Simulation summary

At the level of a mean-field microkinetic model on r²SCAN+rVV10//rev-vdW-DF2 (worse than guessing on published processes), RuAl growth by thermal ALD on the aluminum-terminated (100) surface of RuAl with Ru₃(CO)₁₂ as the first precursor and AlH₃(N(CH₃)₃) as the second (doses: 10 Pa for 2 s then 100 Pa for 10 s, with 5 s purges) (remark: this model missed its lab check; growth from the precursor alone may be false; the model has no sink for the precursor's carbon, so any that stays limits growth; some by-products' volatility is assumed; the cycles deposit an excess of the co-reactant's metal, with solid Al2O3 favoured; the co-reactant alone keeps depositing its own metal) shows a net Ru growth per cycle (400 °C) of 0.0051 atoms/nm².
At the level of a mean-field microkinetic model on rev-vdW-DF2 (worse than guessing on published processes), thermal atomic layer deposition of ruthenium on the Ru(0001) surface using Ru(acac)2(CO)₂ followed by O₃ and then H₂ (doses: 10 Pa for 2 s then 100 Pa for 10 s then 100 Pa for 10 s, with 5 s purges, acac: acetylacetonate) (remark: this model missed its lab check; the model has no sink for the precursor's carbon, so any that stays limits growth; self-limited growth) shows a net Ru growth per cycle (100 °C) of 1.1 atoms/nm².